Computed values

r2SCAN ΔSCF on r2SCAN+rVV10 geometries run on uncovered (111) face of aluminum, Si atom (bonded to N and 3 C) of intact adsorbed SiMe3(NMe2), adsorption density 0.91 nm⁻² (remark: not checked against measurements) finished: initial-state part of the Si 2p3/2 shift (relative to Si bonded to N and 3 C in gaseous SiMe3(NMe2), after adding the adsorbate-free surface's work function) = 1.76 eV